{"formula": "Tl2MnCl2Br4", "sg": "I4/mmm", "case": "(101) surface plane, film 17.1 angstroms in thickness", "xc": "r²SCAN+rVV10", "remark": "doubtful: it includes the strain energy of another functional's geometry", "surface formation energy [J/m²]": 0.2}